silicon (Si) (Fd$\bar{3}$m), Li_i at the 30° Shockley partial, Burgers vector 1/6⟨112⟩, line along ⟨110⟩, glide plane (111), core structure: glide set, with its core atoms paired along the line, one defect per 15.4 Å of line
functional: r2SCAN
remark: this method missed its lab check
dislocation binding energy of the defect with charge +1, positive if attractive: 0.48 eV